First-principles data

At the ωB97M-V//r2SCAN+rVV10 with a CCSD(T) cluster correction level, the reaction SiH2Cl2(g) + Cl* → H* + SiHCl3(g) (exchange with a surface group; the two bonds swap partners) at a surface Ge atom on Ge(001)-(2×1)-Cl surface (2.56 nm² simulation cell) (remark: not checked against measurements) shows an activation energy from the adsorbed state of 1.50 eV, a ΔE‡ measured from the infinitely separated reactants of 1.22 eV, a ΔE‡_rev (adsorbed products) of 1.84 eV and an overall energy barrier including desorption (largest rise from any state to a later one) of 1.50 eV.
According to r2SCAN+rVV10, the ligand transfer O* + WOF4 → O-WOF3* + F*, which hands F to a top Si atom (originally bonded to 4 O) on amorphous SiO₂ with a free OH coverage of 1.4 per nm² (in-plane supercell area: 1.45 nm2) (remark: not checked against measurements; a higher saddle may lie on the way; one patch of a glass that a learned potential made; the site is in a strained three-membered ring; the surface is metastable, as it has a lower form) has an activation energy from the adsorbed state of 0.89 eV, a relative energy of the transition state, with the separated reactants as zero of -0.22 eV, a reverse barrier of 1.89 eV and an effective activation energy Ea,eff (largest uphill climb from any state to a later one) of 0.89 eV.
At the r2SCAN+rVV10 level, the etch step F(g) → F (on its neighbour Si), with the surface's Si-Si parted (the first reaction of F• near the Ge-Si back bond of (*Si)2(*SiF)GeF; Ge in place of the reacting Si atom) on (2×1) Si(100) with F on every dimer atom, one each (in-plane supercell area: 1.18 nm2) (remark: this method missed its lab check on barriers; another bond may react more easily; no saddle was found; semilocal DFT tends to lower or remove radicals' barriers) shows an activation energy from the initial state of 0.00 eV.
According to rev-vdW-DF2//r2SCAN+rVV10, the reaction WCl5 → WCl4* + Cl* (dissociative adsorption) on uncovered Pd(111) surface (1.05 nm² simulation cell) (remark: r2SCAN+rVV10 missed its lab check on barriers; its electronic state is in doubt) has an activation energy from the adsorbed state of 0.12 eV, a ΔE‡ measured from the infinitely separated reactants of -2.91 eV and a reverse barrier of 0.04 eV.
According to r2SCAN on r2SCAN+rVV10 geometries, the reaction Ge-O + NH3 → Ge-NH2 + H-O of one molecule with one Ge-O bond in GeO₂ in the amorphous state (3-bond average, typical sites) (remark: barely checked against measurements; a learned potential made the glass; probably about 0.2 eV too low, to judge by coupled cluster on molecules; at some sites the attacked bond doesn't fully break; a higher saddle may lie on the way; includes the molecule's move from another atom, where it may react more easily; at some sites a higher saddle may lie on the way) has an activation barrier ΔE‡ referenced to the molecule's most stable precursor state at the bond of 1.97 eV.
According to RPBE//r2SCAN+rVV10, the reaction C3H8(g) → CH(CH3)2* + H* (dissociative adsorption; CH(CH3)2 goes to the In adatom and H to the In rest atom) at an adatom and the nearest rest atom (bare In and bare In) on clean InN(0001)-2×2 with In adatoms (1.30 nm² cell) (remark: r2SCAN+rVV10 missed its lab check on barriers; its electronic state is in doubt; the path was followed in a higher electronic state; the surface has already gained unpaired spins) has an activation energy from the adsorbed state of 1.79 eV and a maximum uphill energy along the reaction pathway, from any state to any later one of 2.03 eV.
According to rev-vdW-DF2//r2SCAN+rVV10, the reaction O-H* + (O)2Al(OiPr)* → (O)3Al* + iPrOH (later ligand exchange; following O-H* + AlMe2(OiPr) → O-AlMe(OiPr)* + CH4 and then O-H* + O-AlMe(OiPr)* → (O)2Al(OiPr)* + CH4; the grafted Al is bonded to two O and one OH of the surface) on (0001)-oriented α-Al₂O₃ with a hydroxylated surface, 15.3 bridge-bonded OH per nm² (1.37 nm² simulation cell) (remark: r2SCAN+rVV10 missed its lab check on barriers) has an Ea of 0.67 eV, a ΔE‡_rev (adsorbed products) of 0.27 eV and an overall energy barrier including desorption (largest rise from any state to a later one) of 1.77 eV.
According to rev-vdW-DF2//r2SCAN+rVV10, the ligand transfer F* + Al(C2H5)3 → C2H5* + AlF(C2H5)2, which hands C2H5 to a top Al atom (originally bonded to 5 F) on alpha-AlF₃ (01-12), 5-fold coordinated site (in-plane supercell area: 1.92 nm2) (remark: r2SCAN+rVV10 missed its lab check on barriers; a higher saddle may lie on the way; a lower path may exist) has an activation energy from the adsorbed state of 0.79 eV, a relative energy of the transition state, with the separated reactants as zero of -1.11 eV and an ETS − E_intermediate for the reverse step of 0.18 eV.
According to RPBE//r2SCAN+rVV10, the reaction OMe* → O* + CH3* (ligand's decomposition on a metal; following MeOH → OMe* + H) on bare Pt(111) (1.07 nm² cell) (remark: not checked against measurements; its electronic state is in doubt) has an Ea of 1.39 eV and a reverse barrier of 1.47 eV.
At the ωB97M-V//r2SCAN+rVV10 with a CCSD(T) cluster correction level, the etch step (*N)2(*NH)Si(NH2) + HCl(g) + H2O(g) → (*N)2(*NH)SiCl + H2O(g) + NH3(g) (HCl replacing NH2, with H2O as the proton's relay) on β-Si₃N₄(0001) surface with 6.0 NH₂ and 6.0 NH groups per nm² (in-plane supercell area: 1.50 nm2) (remark: r2SCAN+rVV10 missed its lab check on barriers; a higher saddle may lie on the way; the saddle covers only a later part of the step) shows an activation energy from the adsorbed state of 2.13 eV and a relative energy of the transition state, with the separated reactants as zero of 0.60 eV.
At the r2SCAN+rVV10 level, the reaction WF5* → WF4* + F* (further dissociation; following WF6 → WF5* + F*; the grafted W is bonded to two O of the surface) on uncovered monoclinic ZrO₂(-111) (1.33 nm² simulation cell) (remark: not checked against measurements) shows an Ea of 0.39 eV and a reverse barrier of 0.47 eV.
At the r2SCAN+rVV10 level, the reaction PH3(g) → PH2* + H* (dissociative adsorption) at neighbouring atoms of two dimers in one row (bare Ge and bare Ge) on bare silicon (001) wafer surface, 2×1 reconstructed (2.36 nm² simulation cell) (remark: this method missed its lab check on barriers; a state with two lone dangling bonds may have a lower, spin-polarized form; the adsorbed state is at another site) shows an activation energy from the adsorbed state of 0.84 eV.
At the r2SCAN+rVV10 level, the etch step *SH + *SH → *S + H2S(g) (H2S forming from SH and a neighbouring SH; once the site has reacted with 2 HCl) on zinc-blende-structure ZnS(110), clean (in-plane supercell area: 1.22 nm2) (remark: not checked against measurements; a higher saddle may lie on the way; a spin crossing wasn't calculated; the initial surface may have a lower form; the path doesn't form the gaseous product; the saddle covers only a later part of the step) shows an Ea of 1.40 eV.
At the HSE06-D3(BJ)//r2SCAN+rVV10 level, the reaction GeH4(g) + NH2* → NH(GeH3)* + H2(g) (exchange with a surface group; the two bonds swap partners) at a surface Ga atom on H/GaN(0001), with the reaction site excluded from the H coverage (3/4 ML H, with an H-terminated Ga neighbour, 1.05 nm² supercell) (remark: not checked against measurements; the surface rearranged as it relaxed) shows an activation energy from an intermediate of 1.41 eV, a ΔE‡ measured from the infinitely separated reactants of -0.05 eV and a reverse activation barrier with an intermediate as starting state of 1.18 eV.
According to RPBE//r2SCAN+rVV10, the etch step CF4(g) → CF2 (on 1 W) + 2 F (each on 1 W) (CF4 breaking its C-F bond) on W (110) surface, no adsorbates (in-plane supercell area: 1.13 nm2) (remark: not checked against measurements) has an activation energy from the adsorbed state of 1.27 eV, a relative energy of the transition state, with the separated reactants as zero of 1.41 eV, a reverse barrier of 3.31 eV and an effective activation energy Ea,eff (largest uphill climb from any state to a later one) of 1.41 eV.
According to RPBE//r2SCAN+rVV10, the reaction BH3(g) → BH2* + H* (dissociative adsorption) at two bonded surface atoms (bare C and bare C) on diamond (110) face with all other surface sites capped by H atoms (1.07 nm² simulation cell) (remark: r2SCAN+rVV10 missed its lab check on barriers) has an activation energy from the adsorbed state of 0.15 eV, a ΔE‡ measured from the infinitely separated reactants of -0.83 eV and a reverse barrier of 1.52 eV.